DFT results

| Formula | Symmetry | Theory | Result |
|---|---|---|---|
| InSrRbCl6 | No. 163 | r2SCAN+rVV10 | ab-plane effective electron mass 0.94 m₀; electron effective mass along c 1.2 m₀ |
| Cd4TeS3 | No. 160 | HSE06 | calculated energy band gap 0.7 eV |
| SnMgRbTe3 | No. 11 | r2SCAN+rVV10 | minimum Mg–Te interatomic distance 2.77 Å; minimum Sn–Te interatomic distance 2.91 Å; minimum Rb–Te interatomic distance 3.70 Å |
| LaCa2BaTe4 | No. 10 | r2SCAN+rVV10 | imaginary part of the interband dielectric function at 0.5 eV 0.28; imaginary part of the interband dielectric function at 0.75 eV 1.7; imaginary part of the interband dielectric function at 1 eV 1.1; imaginary part of the interband dielectric function at 1.25 eV 1.7; imaginary part of the interband dielectric function at 1.5 eV 0.78; imaginary part of the interband dielectric function at 2 eV 0.48 |